Calculations on a (11-20)-oriented rhombohedral copper chromium selenide CuCrSe2 surface (R3m, rhombohedral) (5.5 Å film) with r2SCAN (remark: doubtful: it includes the strain energy of another functional's geometry) yield a γ_surf of 0.60 J m⁻².
With PBE, we obtain for a (110) film of AuIn (about 8 Å thick, with Ag for the outermost Au) (remark: doubtful) a N(E) within ~0.2 eV of EF of 0.348 states/eV per atom.
Calculations on half-Heusler ErNiSb (F-43m) with PBEsol yield a net magnetization of 0.94 μ_B/atom.
With PET-OMat-S (machine-learned potential), we obtain for trigonal intermetallic Cu5Zn (P-3m1, trigonal) a V/N of 12.2 Å³/atom.
With MACE-MPA-0 (machine-learned potential), we obtain for the (110) surface of CoPdNi (I4mm) (3.7 Å film) a γ_surf of 1.78 J m⁻².
With AM05, we obtain for the (010) surface of NiCuAl (Cm) (5.5 Å film) a N(E) within ~0.2 eV of EF of 0.534 states/eV per atom.
With PBE+D3(BJ), we obtain for a two-dimensional (2D) nanosheet of 2H-CdI2 (2 layers) an electron affinity χ of 3.90 eV.
Calculations on tetragonal Cs3RbBr2I2 (I4mm, tetragonal) with PBEsol yield a mean electronic dielectric constant ε∞ of 3.316, a polarization-averaged long-wavelength refractive index of 1.821 and a linear birefringence (e-ray index minus o-ray index) of -0.007.
Calculations on the point defect Bi_{Ge} (next to 4 Ge) in tetragonal Ge2Si (I-4m2, tetragonal) (1 in 20) with LDA yield a substitution energy E_sub of 1.40 eV.
Calculations on the point defect N_{O} (site 2 of 3) in orthorhombic barium titanium oxide BaTiO3 (Pmm2, orthorhombic) (under +0.8% of biaxial strain in the (100) plane, 1 in 24) with SevenNet-0+D3(BJ) (machine-learned potential) yield a substitution energy E_sub of 4.64 eV.
With PBE, we obtain for the point defect V_{Zn}^0 (site 1 of 2) in monoclinic magnesium zinc oxide MgZn2O3 (P21, monoclinic) (24-atom cell, from the pure elements) an E_f of 5.61 eV.
Calculations on hexagonal intermetallic MoRu (P-6m2, hexagonal) with PBEsol yield a N(E) within ~0.4 eV of EF of 0.941 states/eV per atom.
Calculations on monoclinic scandium indium nitride ScInN2 (C2/m, monoclinic) with WC yield a me* of 0.43 mₑ.
Calculations on the point defect Te_{Se}^0 (site 1 of 3) in trigonal Mo4S3Se3Te2 (P3m1, trigonal) (36-atom cell) with HSE06@PBE yield a calculated largest energy gap near the Fermi level of 0.811 eV and a calculated energy gap between occupied and unoccupied states of 0.811 eV.
Calculations on monoclinic gold chromium oxide AuCrO2 (C2/m, monoclinic) with LDA yield a maximum local spin moment of 2.136 Bohr magnetons.
With RPBE, we obtain for a (001)-oriented orthorhombic hafnium titanium nitride HfTi2N3 surface (Immm, orthorhombic) (4.6 Å film) a work function φ of 3.00 eV.
Calculations on the point defect Sb_{Ru} in 4H-BaRuO3 (P63/mmc, hexagonal) (1 in 8) with PBEsol yield a unit-cell parameter a of 5.700 Å, a c of 9.542 Å, a mean distance between the dopant and its 6 nearest neighbours of 2.001 Å and a change in average atomic volume of 1.998 %.
With PBEsol, we obtain for a (110)-oriented tetragonal intermetallic TaTiRu2 surface (P4/mmm, tetragonal) (6.5 Å film) a mean nearest-neighbour distance of 2.625 Å, a height difference between the highest and lowest nuclei in the film of 4.441 Å and a minimum nearest-neighbour distance of 2.573 Å.
Calculations on a (11-20)-oriented rhombohedral intermetallic TaCu surface (R-3m, rhombohedral) (7.0 Å film) with WC yield a N(E) within ~0.2 eV of EF of 0.802 states/eV per atom.
Calculations on monoclinic intermetallic Co3NiCu2 (C2/m, monoclinic) with EAM (force field) yield a compression modulus of 162 GPa.
With PBE, we obtain for orthorhombic hafnium zirconium titanium oxide HfZrTi2O8 (Imm2, orthorhombic) a formation energy of -3.24 eV per atom.
Calculations on the point defect V_{Mo}^0 in trigonal WMoS2Te2 (P3m1, trigonal) (24-atom cell) with PBE+D3(BJ) yield a mean outward displacement of first-shell atoms from the defect site of -0.061 Å and a maximum atomic displacement in the host lattice of 0.141 Å.
Calculations on rocksalt CsH with PBEsol yield a unit-cell parameter a of 6.262 Å, a theoretical density of 3.623 g cm⁻³, a mean nearest-neighbour distance of 3.131 Å and an average distance from Cs to its 6 nearest neighbors of 3.131 Å. When it is measured, a = 6.38 Å (NaCl type (B1)) and the density is 3410 kg/m³ (298 K).
Calculations on Pd substituting for Cu in CaCuP (P63/mmc) (1 in 8) with PBEsol yield a substitution energy E_sub of -0.56 eV.